First-principles data

We ran PBEsol on r²SCAN geometries on an extra Cu atom in amorphous Na2Si2O5 (charge 0, mean over cells' lowest sites) (remark: not checked against measurements; a learned potential made the glass; charge or spin leaves the guest in some cells) and found that its solution energy with respect to elemental bulk Cu is 2.62 eV and its solution energy relative to a free copper atom is -1.45 eV. When the aqueous cleavage of the Si-N bond of Si(NH2)2-NH in the ring Si(NH2)2NH(SiH2NH) (a cluster model of silicon nitride) by HF with H3O⁺ (associative route in 1 M pre-associated etchant with 3 extra explicit solvent waters) is calculated with PBE0-D3(BJ)/SMD//B3LYP-D4 (remark: this method missed its lab check; in ωB97M-V/SMD it lies below a neighboring minimum, so is no barrier from that side), the relative Gibbs energy of TS2 (hydrogen transfer, 25 °C, separated reactants as zero) is -70.7 kJ mol⁻¹. When the reaction O-H* + Al(OiPr)3 → O-Al(OiPr)2* + iPrOH (first ligand exchange) on hydroxylated α-Al2O3(0001), with 15.3 bridging OH per nm² (1.37 nm² cell) is calculated with RPBE//r²SCAN+rVV10 (remark: r2SCAN+rVV10 missed its lab check on barriers; other bonds change too), the ΔE‡_overall, largest rise from any state to a subsequent one, desorption step included is 0.46 eV. We ran optB88-vdW//rev-vdW-DF2 on cyclo[CCCHCHCH] adsorbed on Al/Ir-terminated IrAl(110) (remark: the same calculation in rev-vdW-DF2 missed its lab check) and found that its E_f (vs. CH4(g), H2(g)) is 6.02 eV.